DFT results

Q: What does r2SCAN+D3(BJ)-ATM give for Ga4TeSe2S (Cm)?
A: The average electron effective mass is 0.19 m0.

Q: What does RPBE give for TaWMoAsP2 (Cm)?
A: The electronic DOS in a window of about ±0.4 eV centered on the Fermi energy is 0.415 states/eV per atom.

Task: estimate the GGA-PBE result for the (10-10) anti-NiAs-type niobium(III) nitride surface (10.3 Å thick layer).
Answer: WF 3.7 eV
In the lab, NbN (phase not stated) shows a work function of 3.92 eV.

Task: estimate the GGA-PBE result for a (010) film of platinum monosilicide (PtSi) (≈7 Å thick, Pt → Co substitution at the outermost Pt sites).
Answer: net spin moment 0.0 μB per atom

Task: estimate the GGA-PBEsol result for Zn3S2Se (R3m).
Answer: cell parameter a 3.850 angstrom, cell parameter along the c axis 28.42 angstrom, calculated density 4.631 g/cm^3, nearest-neighbor distance averaged over all atoms 2.338 angstrom and minimum nearest-neighbour distance 2.312 angstrom

Q: What does GGA-PBE give for S-site Sb (site 1 of 4) in ordered NbW0.5Mo0.5S4 (P-6m2) (substitution level 1/24)?
A: The electronic DOS in a window of about ±0.4 eV centered on the Fermi energy is 0.377 states/eV per atom.

Task: estimate the r2SCAN meta-GGA result for W3Ta2CN4 (P-6m2).
Answer: cell parameter a 2.919 angstrom and cell parameter along the c axis 14.38 angstrom

Q: What does PBE+D3(BJ) give for a sheet of 3R-MoSe2 (R3m) (1 layer) (remark: doubtful)?
A: The average electron effective mass is 0.58 m0.